Calculated properties

## Ag5In2Sn2 (space group P-1), (010) surface, 10.1 Å film
HISS results
remark: doubtful
DOS within ~0.2 eV of EF: 0.267 states/eV per atom

## TaRh (space group P2/m, monoclinic), (001) surface plane, 11.3 Å thick film
DFT-r2SCAN results
surface formation energy: 2.34 J/m²

## ZrCr₂Al₄ (space group I4/mmm, tetragonal), neutral V_{Cr} center, 28-atom supercell
MS1 results
remark: doubtful
degree of spin polarisation around EF: 2.47 %
cell spin magnetic moment: 8.429 μ_B
largest atomic spin magnetic moment: 2.978 μ_B

## fcc ruthenium monohydride, Fe_{Ru} center, sublattice concentration 1/16
PBEsol+DMFT results
long-time d-shell moment in the paramagnet (maximum over sites): 1.478 μ_B
largest equal-time local magnetic moment of any d shell: 2.247 μ_B

## Ta₆Al₇ (space group R3̄m, rhombohedral)
PET-OMat-S (machine-learned potential) results
modulus of rigidity (Hill average): 85.37 GPa
polycrystalline Young's modulus (Hill): 216.0 GPa
C11: 280.9 GPa
C12: 90.71 GPa
C13: 86.51 GPa
C33: 291.6 GPa

## chalcopyrite magnesium germanium diphosphide, Au_{Mg} center, sublattice concentration 1/10
r2SCAN+D3(BJ)-ATM results
substitution energy E_sub: 1.90 eV

## Sc₄CoPd₂Zn (space group R3̄m, rhombohedral), neutral Oᵢ center, 32-atom supercell
HSEsol results
DOS within ~0.4 eV of EF: 0.451 states/eV per atom

## TaSn₂S₄Se₂ (space group C2/m, monoclinic), neutral V_{S} center (next to 1 Sn and 2 Ta), 27-atom supercell
r2SCAN+D3(BJ) results
average nearest-neighbor outward relaxation at the defect site: 0.324 Å
largest displacement magnitude among host-lattice atoms: 0.581 Å